aqueous conversion of [Hf(CH4N2O)(OH)4(H2O)] (octahedral, singlet, ligand bound by 1 carbonyl O) to [Hf(CH4N2O)(OH)4] (trigonal bipyramidal, singlet, ligand bound by 1 carbonyl O), balanced by liquid water; ligand, in any protonation state: urea | r²SCAN-D4/SMD//B3LYP-D4 with no outer waters (remark: not checked against measurements) | standard ΔG at 25 °C: 10.8 kJ/mol
aqueous conversion of [Zr(C3H3O4)(OH)(H2O)5]²⁺ (dodecahedral, singlet, ligand bound by 2 carboxyl O, protonated at carboxyl O) to [Zr(C3H3O4)(OH)(H2O)4]²⁺ (pentagonal bipyramidal, singlet, ligand bound by 2 carboxyl O, protonated at carboxyl O), balanced by liquid water; ligand, in any protonation state: malonate | PBE0-D3(BJ)/SMD//B3LYP-D4 with no outer waters (remark: not checked against measurements) | standard ΔG at 25 °C: -10.5 kJ/mol
the aqueous conversion of [Cu(CHN4)(H2O)4]⁺ (square pyramidal, doublet, ligand bound by 1 ring N) to [Cu(CHN4)(H2O)3]⁺ (square planar, doublet, ligand bound by 1 ring N), balanced by liquid water; ligand, in any protonation state: tetrazolate | PBE0-D3(BJ)/SMD//B3LYP-D4 with no outer waters (remark: not checked against measurements) | standard ΔG at 25 °C: 11.9 kJ/mol
aqueous conversion of [Cd(CH2N5)(H2O)5]⁺ (octahedral, singlet, ligand bound by 1 ring N) to [Cd(CH2N5)(H2O)6]⁺ (capped octahedral, singlet, ligand bound by 1 ring N), balanced by liquid water; ligand, in any protonation state: 5-aminotetrazolate | ωB97M-V/SMD//B3LYP-D4 with 12 explicit outer waters and a learned potential's vibrations (remark: not checked against measurements; unsure by about 10 kJ/mol) | standard ΔG at 25 °C: 25.0 kJ/mol
aqueous conversion of [Sn(NO3)(H2O)3]⁺ (roughly square pyramidal, singlet, ligand bound by 2 O) to [Sn(NO3)(H2O)4]⁺ (square pyramidal, singlet, ligand bound by 1 O), balanced by liquid water; ligand, in any protonation state: nitrate | LC-ωPBE-D3(BJ)/SMD//B3LYP-D4 with no outer waters (remark: not checked against measurements) | standard ΔG at 25 °C: 22.4 kJ/mol
aqueous conversion of [HfF(OH)2(H2O)4]⁺ (pentagonal bipyramidal, singlet) to [HfF(OH)2(H2O)5]⁺ (dodecahedral, singlet), balancing H2O in the liquid state | ωB97M-V/SMD//B3LYP-D4 with 12 explicit outer waters and a learned potential's vibrations (remark: not checked against measurements; unsure by about 10 kJ/mol) | standard ΔG at 25 °C: 4.0 kJ/mol
aqueous conversion of [Sc(HO2)3(H2O)3] (distorted dodecahedral, singlet, ligand bound by 3 O and 2 OH, protonated at O and coordinated O ×2) to [Sc(HO2)3(H2O)] (pentagonal bipyramidal, singlet, ligand bound by 3 O and 3 OH, protonated at coordinated O ×3), balanced by liquid water; ligand, in any protonation state: peroxide | PBE0-D3(BJ)/SMD//B3LYP-D4 with no outer waters (remark: not checked against measurements) | standard ΔG at 25 °C: -14.0 kJ/mol
aqueous conversion of [RuF4(OH)(H2O)]²⁻ (octahedral, doublet) to [RuF4(OH)]²⁻ (square pyramidal, quartet), balancing H2O in the liquid state | r²SCAN-D4/SMD//B3LYP-D4 with no outer waters (remark: not checked against measurements) | standard ΔG at 25 °C: 30.1 kJ/mol
the aqueous conversion of [MoO3Cl]⁻ (tetrahedral, singlet) to [MoO2Cl(OH)2]⁻ (trigonal bipyramidal, singlet), balanced by liquid water | r²SCAN-D4/SMD//B3LYP-D4 with no outer waters (remark: not checked against measurements) | standard ΔG at 25 °C: 16.5 kJ/mol
aqueous conversion of [Ru(C6H12NO4)(H2O)2]²⁺ (octahedral, doublet, ligand bound by 2 alcohol OH, 1 amine N and 1 carboxyl O, protonated at coordinated alcohol O ×2) to [Ru(C6H12NO4)(H2O)3]²⁺ (octahedral, doublet, ligand bound by 1 alcohol OH, 1 amine N and 1 carboxyl O, protonated at alcohol O and coordinated alcohol O), balanced by liquid water; ligand, in any protonation state: bicinate | ωB97M-V/SMD//B3LYP-D4 with no outer waters (remark: not checked against measurements) | standard ΔG at 25 °C: 0.1 kJ/mol
aqueous conversion of [MoO3(C9H6NO)(H2O)]⁻ (distorted octahedral, singlet, ligand bound by 1 phenolic O and 1 ring N) to [MoO3(C9H6NO)]⁻ (trigonal bipyramidal, singlet, ligand bound by 1 phenolic O and 1 ring N), balanced by liquid water; ligand, in any protonation state: 8-hydroxyquinolinate | r²SCAN-D4/SMD//B3LYP-D4 with no outer waters (remark: not checked against measurements) | standard ΔG at 25 °C: -8.7 kJ/mol
aqueous conversion of [Ce(C2H5NO2)(OH)(H2O)5]³⁺ (distorted dodecahedral, singlet, ligand bound by 2 carboxyl O, protonated at amine N) to [Ce(C2H5NO2)(OH)(H2O)6]³⁺ (dodecahedral, singlet, ligand bound by 1 carboxyl O, protonated at amine N), balanced by liquid water; ligand, in any protonation state: glycinate | PBE0-D3(BJ)/SMD//B3LYP-D4 with no outer waters (remark: not checked against measurements) | standard ΔG at 25 °C: 7.7 kJ/mol
aqueous conversion of [Cr(C2H4NO2)(H2O)4]²⁺ (octahedral, quartet, ligand bound by 1 amine N and 1 carboxyl O) to [Cr(C2H5NO2)(OH)(H2O)4]²⁺ (octahedral, quartet, ligand bound by 1 carboxyl O, protonated at amine N), balanced by liquid water; ligand, in any protonation state: glycinate | PBE0-D3(BJ)/SMD//B3LYP-D4 with no outer waters (remark: not checked against measurements) | standard ΔG at 25 °C: 8.0 kJ/mol
aqueous conversion of [Sb(C5H7O2)(OH)2] (seesaw, singlet, ligand bound by 2 carbonyl O) to [Sb(C5H8O2)(OH)3] (seesaw, singlet, ligand bound by 1 carbonyl O, protonated at carbonyl O), balanced by liquid water; ligand, in any protonation state: acetylacetonate | PBE0-D3(BJ)/SMD//B3LYP-D4 with no outer waters (remark: not checked against measurements) | standard ΔG at 25 °C: 12.9 kJ/mol
aqueous conversion of [Sr(C5H7O2)(H2O)6]⁺ (dodecahedral, singlet, ligand bound by 2 carbonyl O) to [Sr(C5H7O2)(H2O)7]⁺ (tricapped trigonal prismatic, singlet, ligand bound by 2 carbonyl O), balanced by liquid water; ligand, in any protonation state: acetylacetonate | r²SCAN-D4/SMD//B3LYP-D4 with no outer waters (remark: not checked against measurements) | standard ΔG at 25 °C: 7.9 kJ/mol
the aqueous conversion of [Fe(NH2OH)2(H2O)4]²⁺ (octahedral, quintet, ligand bound by 2 O on N, protonated at amine N ×2) to [Fe(NH2OH)2(H2O)3]²⁺ (trigonal bipyramidal, quintet, ligand bound by 2 O on N, protonated at amine N ×2), balanced by liquid water; ligand, in any protonation state: hydroxylamine | r²SCAN-D4/SMD//B3LYP-D4 with no outer waters (remark: not checked against measurements) | standard ΔG at 25 °C: 8.4 kJ/mol
aqueous conversion of [RuF4(OH)2]²⁻ (octahedral, triplet) to [RuF4(OH)2]²⁻ (octahedral, singlet) | LC-ωPBE-D3(BJ)/SMD//B3LYP-D4 with no outer waters (remark: not checked against measurements) | standard ΔG at 25 °C: 86.0 kJ/mol
aqueous conversion of [TiO(SO4)(H2O)4] (distorted octahedral, singlet, ligand bound by 1 sulfuryl O) to [Ti(SO4)(OH)2(H2O)3] (octahedral, singlet, ligand bound by 1 sulfuryl O), balanced by liquid water; ligand, in any protonation state: sulfate | ωB97M-V/SMD//B3LYP-D4 with no outer waters (remark: not checked against measurements) | standard ΔG at 25 °C: 0.4 kJ/mol
aqueous conversion of [Cu(C2H3O2)2(H2O)3] (square pyramidal, doublet, ligand bound by 2 carboxyl O) to [Cu(C2H3O2)2(H2O)4] (octahedral, doublet, ligand bound by 2 carboxyl O), balanced by liquid water; ligand, in any protonation state: acetate | PBE0-D3(BJ)/SMD//B3LYP-D4 with no outer waters (remark: not checked against measurements) | standard ΔG at 25 °C: 13.6 kJ/mol
aqueous conversion of [Hf(C2H5O7P2)(OH)(H2O)3] (pentagonal bipyramidal, singlet, ligand bound by 3 phosphoryl O, protonated at alcohol O and phosphoryl O) to [Hf(C2H5O7P2)(OH)(H2O)4] (dodecahedral, singlet, ligand bound by 3 phosphoryl O, protonated at alcohol O and phosphoryl O), balanced by liquid water; ligand, in any protonation state: 1-hydroxyethane-1,1-diphosphonate | ωB97M-V/SMD//B3LYP-D4 with no outer waters (remark: not checked against measurements) | standard ΔG at 25 °C: 5.3 kJ/mol
aqueous conversion of [B(C4H4O6)(OH)] (trigonal planar, singlet, ligand bound by 2 alcohol O, protonated at carboxyl O ×2) to [B(C4H4O6)(OH)(H2O)] (tetrahedral, singlet, ligand bound by 1 alcohol O and 1 carboxyl O, protonated at alcohol O and carboxyl O), balanced by liquid water; ligand, in any protonation state: L-tartrate | LC-ωPBE-D3(BJ)/SMD//B3LYP-D4 with no outer waters (remark: not checked against measurements) | standard ΔG at 25 °C: 6.7 kJ/mol
the aqueous conversion of [TaOCl(OH)3(H2O)]⁻ (distorted octahedral, singlet) to [TaOCl(OH)3]⁻ (square pyramidal, singlet), balanced by liquid water | ωB97M-V/SMD//B3LYP-D4 with no outer waters (remark: not checked against measurements) | standard ΔG at 25 °C: 3.7 kJ/mol
aqueous conversion of [Ga(N2H5)(OH)(H2O)4]³⁺ (octahedral, singlet, ligand bound by 1 amine N, protonated at amine N) to [Ga(N2H4)(H2O)5]³⁺ (octahedral, singlet, ligand bound by 1 amine N), balanced by liquid water; ligand, in any protonation state: hydrazine | ωB97M-V/SMD//B3LYP-D4 with no outer waters (remark: not checked against measurements) | standard ΔG at 25 °C: 5.0 kJ/mol
the aqueous conversion of [Fe(C2H8N2)(H2O)4]²⁺ (octahedral, quintet, ligand bound by 2 amine N) to [Fe(C2H8N2)(H2O)3]²⁺ (trigonal bipyramidal, quintet, ligand bound by 2 amine N), balanced by liquid water; ligand, in any protonation state: ethylenediamine | PBE0-D3(BJ)/SMD//B3LYP-D4 with no outer waters (remark: not checked against measurements) | standard ΔG at 25 °C: 12.2 kJ/mol
aqueous conversion of [Ru(SO4)(OH)(H2O)4] (octahedral, doublet, ligand bound by 1 sulfuryl O) to [Ru(SO4)(OH)(H2O)3] (octahedral, doublet, ligand bound by 2 sulfuryl O), balanced by liquid water; ligand, in any protonation state: sulfate | r²SCAN-D4/SMD//B3LYP-D4 with no outer waters (remark: not checked against measurements) | standard ΔG at 25 °C: 15.1 kJ/mol
aqueous conversion of [Hf(C2H2O3)(OH)2(H2O)3] (pentagonal bipyramidal, singlet, ligand bound by 1 alcohol O and 1 carboxyl O) to [Hf(C2H3O3)(OH)3(H2O)] (octahedral, singlet, ligand bound by 1 alcohol OH and 1 carboxyl O, protonated at coordinated alcohol O), balanced by liquid water; ligand, in any protonation state: glycolate | PBE0-D3(BJ)/SMD//B3LYP-D4 with no outer waters (remark: not checked against measurements) | standard ΔG at 25 °C: -17.6 kJ/mol
the aqueous conversion of [HfCl(OH)(H2O)6]²⁺ (dodecahedral, singlet) to [HfCl(OH)(H2O)5]²⁺ (pentagonal bipyramidal, singlet), balanced by liquid water | ωB97M-V/SMD//B3LYP-D4 with no outer waters (remark: not checked against measurements) | standard ΔG at 25 °C: -3.5 kJ/mol
aqueous conversion of [Fe(NH3)3(OH)(H2O)2]²⁺ (octahedral, sextet) to [Fe(NH3)3(OH)(H2O)]²⁺ (trigonal bipyramidal, sextet), balancing H2O in the liquid state | ωB97M-V/SMD//B3LYP-D4 with no outer waters (remark: not checked against measurements) | standard ΔG at 25 °C: 16.6 kJ/mol
aqueous conversion of [FeCl3(H2O)2]⁻ (trigonal bipyramidal, quintet) to [FeCl3(H2O)]⁻ (tetrahedral, quintet), balancing H2O in the liquid state | ωB97M-V/SMD//B3LYP-D4 with no outer waters (remark: not checked against measurements) | standard ΔG at 25 °C: -4.0 kJ/mol
the aqueous conversion of [Zr(C5H7O2)(OH)(H2O)4]²⁺ (capped octahedral, singlet, ligand bound by 2 carbonyl O) to [Zr(C5H7O2)(OH)(H2O)5]²⁺ (dodecahedral, singlet, ligand bound by 2 carbonyl O), balanced by liquid water; ligand, in any protonation state: acetylacetonate | ωB97M-V/SMD//B3LYP-D4 with 12 explicit outer waters and a learned potential's vibrations (remark: not checked against measurements; unsure by about 10 kJ/mol) | standard ΔG at 25 °C: 12.0 kJ/mol
aqueous conversion of [Co(SO4)(H2O)5]⁺ (octahedral, singlet, ligand bound by 1 sulfuryl O) to [Co(HSO4)(OH)(H2O)4]⁺ (octahedral, quintet, ligand bound by 1 sulfuryl O, protonated at sulfuryl O), balanced by liquid water; ligand, in any protonation state: sulfate | ωB97M-V/SMD//B3LYP-D4 with no outer waters (remark: not checked against measurements) | standard ΔG at 25 °C: 41.1 kJ/mol
aqueous conversion of [Fe(C2H6O7P2)(H2O)4] (octahedral, quintet, ligand bound by 2 phosphoryl O, protonated at alcohol O and phosphoryl O ×2) to [Fe(C2H6O7P2)(H2O)3] (octahedral, quintet, ligand bound by 1 alcohol OH and 2 phosphoryl O, protonated at coordinated alcohol O and phosphoryl O ×2), balanced by liquid water; ligand, in any protonation state: 1-hydroxyethane-1,1-diphosphonate | LC-ωPBE-D3(BJ)/SMD//B3LYP-D4 with no outer waters (remark: not checked against measurements) | standard ΔG at 25 °C: 0.1 kJ/mol